Simulation summary

Formula	Space group	System	Theory	Result
TaNbO5	P2/m	+1.5% biaxial strain in the (001) plane	PET-MAD-S 1.6 (machine-learned potential)	energy relative to the unstrained cell 7.126 meV/atom; mean in-plane stress, positive in tension 5.585 GPa
ScInN2	P4/mmm	+1.5% uniaxial strain along [001]	PET-OMat-S+D3(BJ) (machine-learned potential)	energy relative to the unstrained cell 1.834 meV/atom; uniaxial stress, positive in tension 3.247 GPa
FePtNi4	P3m1	-0.5% biaxial strain in the (0001) plane	EAM (force field)	energy relative to the unstrained cell 0.618 meV/atom; mean in-plane stress, positive in tension -1.741 GPa
silver niobate	Cmcm	+1% uniaxial strain along [001]	DFT (PBEsol)	energy relative to the unstrained cell 1.009 meV/atom; uniaxial stress, positive in tension 3.061 GPa
Mo3Se5S	-	sheet, -0.75% biaxial strain in its plane	DFT (PBE)	energy relative to the unstrained cell 1.771 meV/atom; mean in-plane stress, positive in tension -1.069 N/m
silica	I4_1/amd	-1.6% uniaxial strain along [100]	SevenNet-0+D3(BJ) (machine-learned potential)	energy relative to the unstrained cell 2.843 meV/atom; uniaxial stress, positive in tension -6.660 GPa
ZrSi2N4	Pm	+2% uniaxial strain along [100], other dimensions held	DFT (PBE)	energy relative to the unstrained cell 2.715 meV/atom; uniaxial stress, positive in tension 3.662 GPa
CuGaW2O8	P2	+2.25% shear strain between [001] and [010]	RPBE	energy relative to the unstrained cell 1.093 meV/atom; shear stress 1.390 GPa